Ge2BiSbS5 (space group Cm) by r2SCAN -> mean nearest-neighbour (NN) distance of bismuth for a coordination number of 6 2.816 Å, mean nearest-neighbour (NN) distance of antimony for a coordination number of 6 2.807 Å
BiSbTe3 (space group P2/m) by PBE+D3(BJ) -> mean nearest-neighbour (NN) distance of bismuth for a coordination number of 6 3.140 Å, mean nearest-neighbour (NN) distance of antimony for a coordination number of 6 3.087 Å
BiSbCl8 (space group Immm) by PBE+D3(BJ) (remark: doubtful: the cells may differ in a second way, such as a distortion that only some of them made, so their differences needn't come from the stated change) -> mean nearest-neighbour (NN) distance of bismuth for a coordination number of 6 2.737 Å
GeScBiSe2Te2 (space group Pmm2) by PBE -> mean nearest-neighbour (NN) distance of bismuth for a coordination number of 6 3.037 Å
BiScSb2Te6 (space group Pm) by PBE+D3(BJ) -> mean nearest-neighbour (NN) distance of bismuth for a coordination number of 6 3.159 Å, mean nearest-neighbour (NN) distance of scandium for a coordination number of 6 2.938 Å
BiNa6SbO8 (space group P2) by PBE -> mean nearest-neighbour (NN) distance of bismuth for a coordination number of 6 2.174 Å, mean nearest-neighbour (NN) distance of antimony for a coordination number of 6 2.058 Å